Computed values

LiBaYO₃ in Cmcm by DFT-r2SCAN => quadrupole coupling size (Ba) 38.8 MHz, highest NQR line (Ba) 20.4 MHz, field gradient Vzz (Y) 6.48 ×10²¹ V/m², field gradient's asymmetry (Y) 0.27
Ti₂NiIr₉ in P4/mmm by DFT-r2SCAN => quadrupole coupling size (Ni) 9.01 MHz, highest NQR line (Ni) 4.50 MHz
CuAuGa2 in Imm2 by DFT-r2SCAN => quadrupole coupling size (Ga) 27.3 MHz, highest NQR line (Ga) 14.5 MHz
Ba3InAlSi2 in Imm2 by DFT-r2SCAN => quadrupole coupling size (Al) 2.37 MHz, highest NQR line (Al) 0.711 MHz
Y₃Co₂Ga in P4/mmm by DFT-r2SCAN => quadrupole coupling size (Ga) 16.7 MHz, highest NQR line (Ga) 8.37 MHz
La₂NiPt₆B in R3̄m by DFT-r2SCAN => quadrupole coupling size (Ni) 13.0 MHz, highest NQR line (Ni) 6.49 MHz, field gradient Vzz (B) -0.08 ×10²¹ V/m², field gradient's asymmetry (B) 0.00, quadrupole coupling size (B) 0.083 MHz, highest NQR line (B) 0.042 MHz
Cu₅Zn₂Ga₂ in C2/m by DFT-r2SCAN => quadrupole coupling size (Ga) 29.4 MHz, highest NQR line (Ga) 14.7 MHz
SrGaAtO6 in P-31c by DFT-r2SCAN => quadrupole coupling size (Ga) 5.08 MHz, highest NQR line (Ga) 2.54 MHz, field gradient Vzz (At) 4.48 ×10²¹ V/m², field gradient's asymmetry (At) 0.00, field gradient Vzz (O) 13.6 ×10²¹ V/m², field gradient's asymmetry (O) 0.43
TiNiB₄ in P6/mmm by DFT-r2SCAN => quadrupole coupling size (Ni) 16.5 MHz, highest NQR line (Ni) 8.25 MHz, field gradient Vzz (B) 1.08 ×10²¹ V/m², field gradient's asymmetry (B) 0.00, quadrupole coupling size (B) 1.06 MHz, highest NQR line (B) 0.532 MHz
Na2MnZr2S6 in C2/m by DFT-r2SCAN => quadrupole coupling size (Mn) 11.8 MHz, highest NQR line (Mn) 3.31 MHz, field gradient Vzz (Zr) 0.35 ×10²¹ V/m², field gradient's asymmetry (Zr) 0.56, quadrupole coupling size (Zr) 1.48 MHz, highest NQR line (Zr) 0.421 MHz
NaInOSe in Pmc2₁ by DFT-r2SCAN => quadrupole coupling size (In) 145 MHz, highest NQR line (In) 24.2 MHz, field gradient Vzz (O) 7.05 ×10²¹ V/m², field gradient's asymmetry (O) 0.93, quadrupole coupling size (O) 4.36 MHz, highest NQR line (O) 1.17 MHz
BaBO₂(OH) in P2₁/c by DFT-r2SCAN => quadrupole coupling size (H) 0.159 MHz, highest NQR line (H) 0.124 MHz, field gradient Vzz (B) 2.55 ×10²¹ V/m², field gradient's asymmetry (B) 0.53, quadrupole coupling size (B) 2.50 MHz, highest NQR line (B) 1.31 MHz